First-principles data

| Crystal | System | Functional | Remark | Result |
|---|---|---|---|---|
| otherwise H-terminated diamond (110) surface | reaction H(g) + F* → HF(g) (abstraction by a radical) at a surface C atom, neighbouring C atom carrying H, lateral cell area 1.07 nm² | RPBE//r²SCAN+rVV10 | r2SCAN+rVV10 missed its lab check on barriers | activation barrier relative to the adsorbed state 0.52 eV; ETS − E(separated reactants) 0.59 eV; reverse barrier height with respect to the products in their adsorbed state 2.07 eV; overall activation energy, largest rise from any state to a later one, with desorption included 0.59 eV |
| amorphous ternary oxide containing gallium and zinc in a mole ratio of 1 to 1 | Zn atom (bonded to 4 O; 2.44 Å from the defect) at an O vacancy (charge +2; the missing O was bonded to 1 Ga and 3 Zn; nearest metals Ga at 2.1 Å, Zn at 2.2 Å, Zn at 2.3 Å, Zn at 2.4 Å and Zn at 3.7 Å) | DFT-r2SCAN | such values missed their lab check; a learned potential made the glass | nuclear quadrupole coupling constant C_Q of ⁶⁷Zn 44.2 MHz; EFG tensor asymmetry 0.49 |
| InP | H–Sn defect pair (H_i–Sn_In), charge 0, C3v symmetry, local vibrational mode: the 3rd highest of 4, mostly of atoms other than the defect's H, 2-fold degenerate | RPBE at r²SCAN's lattice | may lie within the host's longitudinal optical band | harmonic mode frequency ω (64-site supercell, Brillouin zone sampled at one point) 350 cm⁻¹ |
| gaseous ZrOCl2 | name: dichlorooxozirconium | binary-encounter-Bethe (BEB) theory on G0W0 levels//ωB97X-D3(BJ) | not checked against measurements | total electron-impact ionization cross section at the peak 12.6 Å²; electron energy at which the ionization cross section peaks 74 eV |
| amorphous ternary oxide containing indium and gallium in a mole ratio of 1 to 5 | O atom (neighbours Ga at 1.87 Å (which has 4 O), Ga at 1.90 Å (4 O), Ga at 2.03 Å (4 O); 2.38 Å from the defect) at an O vacancy (charge 0; the missing O was bonded to 1 In and 2 Ga; nearest metals Ga at 1.4 Å, In at 1.7 Å, Ga at 2.6 Å, Ga at 3.5 Å and Ga at 3.5 Å), broadened by 1 eV, energy scale aligned to the experimental peak of ZnO | LAK with a full core hole on r²SCAN geometries | such values missed their lab check; a learned potential made the glass; includes a lasting rearrangement of the glass | leading-edge position of the O K-edge XAS at σ_abs = 0.25 Mb 531.56 eV; normalized first moment of the O K-edge XAS spectrum over 528–548 eV 538.41 eV; energy position of peak 1 of 4 in the O K-edge X-ray absorption near-edge structure 533.6 eV; O K-edge NEXAFS peak energy (2nd peak out of 4) 535.8 eV; O K-edge photoabsorption peak location (no. 3 of 4) 538.3 eV; O K-edge XAS peak position (4th of 4 peaks) 544.6 eV |
| In2O3 (amorphous) | O atom (bonded to 3 In; to 4 In without the defect; 1.86 Å from the defect) at interstitial H (charge +1; as a hydroxyl; nearest metals In at 2.4 Å, In at 2.6 Å, In at 2.7 Å, In at 2.9 Å and In at 3.0 Å) | DFT-r2SCAN | such values missed their lab check; a learned potential made the glass; the sign means little, as η is near 1 | ¹⁷O quadrupolar coupling constant C_Q 4.40 MHz; EFG tensor asymmetry 0.92 |
| reaction SiH3Cl* → SiH3* + Cl* on Si-terminated PtSi(011) (axes b < a < c) precovered with 6.3 Cl per nm² | in-plane cell area 1.58 nm² | rev-vdW-DF2 | this method missed its lab check on clean surfaces' barriers; the surface itself rearranges | ETS − EIS, with the adsorbed reactant as initial state 1.87 eV; transition-state level on the energy profile, with the gas-phase reactant as zero 1.61 eV; transition-state destabilization relative to the clean surface, both energies referenced to the gas (positive = less stable) 1.49 eV |
| amorphous ternary oxide containing gallium and zinc in a mole ratio of 5 to 1 | Ga atom (bonded to 4 O; 3.19 Å from the defect) at an O vacancy (charge 0; the missing O was bonded to 3 Ga; nearest metals Ga at 1.6 Å, Ga at 1.7 Å, Ga at 2.3 Å, Ga at 3.2 Å and Ga at 3.3 Å) | DFT-r2SCAN | such values missed their lab check; a learned potential made the glass; includes a lasting rearrangement of the glass | ⁷¹Ga NMR quadrupolar coupling parameter C_Q -12.1 MHz; EFG tensor asymmetry 0.42 |